Simulation summary

Q: What does r2SCAN+rVV10 give for the reaction MoF6 → MoF5* + F* on clean Ru(0001) surface (supercell area of 1.01 nm²)?
A: The Bader charge of the reacting Ru atom at the transition state is 0.07 e, the Bader charge of the reacting Mo atom at the transition state is 2.32 e and the Bader charge of the reacting F atom at the transition state is -0.66 e.